Calculated properties

crystal & space group & functional & Poisson's ratio from the Hill-averaged bulk and shear moduli & aggregate compressional wave velocity VP [km/s] & isotropic aggregate VS [km/s] & θD^el [K] \\
\hline
Ir6Fe3Ni5 & Amm2 & PBEsol & 0.274 & 5.375 & 2.998 & 431.3 \\